Simulation summary

Q: What does transition-state theory on optB88-vdW//r2SCAN+rVV10 give for the reaction O-H* + Mo(NtBu)2(NMe2)2 → O-Mo(NtBu)2(NMe2)* + HNMe2 (Mo(NtBu)2(NMe2)2 = bis(tert-butylimido)bis(dimethylamido)molybdenum) on a-Ta2O5 slab with 4.7 surface OH per nm² (1.27 nm² supercell, gas pressure 10 Pa) (remark: not checked against measurements; a lower, reacted state exists; an upper limit; one patch of a glass that a learned potential made; the slab has a lower form)?
A: The Arrhenius activation energy of desorption of the gaseous product (250 °C) is 0.91 eV and the log10 of the rate constant of desorption of the gaseous product in s⁻¹ (250 °C) is 9.6.

Q: What does transition-state theory on optB88-vdW//r2SCAN+rVV10 give for the reaction Cl* + BuSH → SBu* + HCl (BuSH = butanethiol) on chlorine-functionalized SiO2(101) in the α-cristobalite phase with 4.9 Cl per nm² (1.63 nm² supercell, gas pressure 10 Pa) (remark: not checked against measurements)?
A: The Arrhenius activation energy of desorption of the gaseous product (250 °C) is 0.30 eV and the log10 of the rate constant of desorption of the gaseous product in s⁻¹ (250 °C) is 12.0.

Task: estimate the transition-state theory on ωB97M-V//r2SCAN+rVV10 result for the reaction O-H* + Hf(OiPr)4 → O-Hf(OiPr)3* + iPrOH (Hf(OiPr)4 = tetraisopropoxohafnium) on β-Si3N4(0001) with mixed OH/NH termination (6.0 and 6.0 groups per nm², respectively) (1.50 nm² supercell, gas pressure 10 Pa) (remark: not checked against measurements; the slab has a lower form).
Answer: Arrhenius activation energy of desorption of the gaseous product (250 °C) 0.88 eV and log10 of the rate constant of desorption of the gaseous product in s⁻¹ (250 °C) 10.1

Q: What does transition-state theory on r2SCAN+rVV10 give for the reaction O-H* + SiMe3(NEt2) → O-SiMe3* + HNEt2 (SiMe3(NEt2) = (diethylamino)trimethylsilane) on a-HfO2 slab with 6.7 surface OH per nm² (1.19 nm² supercell, gas pressure 10 Pa) (remark: not checked against measurements; one patch of a glass that a learned potential made)?
A: The Arrhenius activation energy of desorption of the gaseous product (250 °C) is 0.48 eV, the log10 of the prefactor of desorption of the gaseous product in s⁻¹ (250 °C) is 16.9 and the log10 of the rate constant of desorption of the gaseous product in s⁻¹ (250 °C) is 12.3.